Computed values

formula & space group & case & method & surface energy γ [J/m2] \\
\hline
L12 Pt$_{3}$Zn(110) & Pm$\bar{3}$m & terminated by half a plane of Pt, with PtZn beneath & DFT (r2SCAN) & 1.77 \\
La$_{4}$IrPtAu$_{2}$ intermetallic & P2/m & (111) facet, La$_{4}$IrPtAu$_{2}$-terminated, with La$_{4}$IrPtAu$_{2}$ beneath & DFT (r2SCAN) & 0.68 \\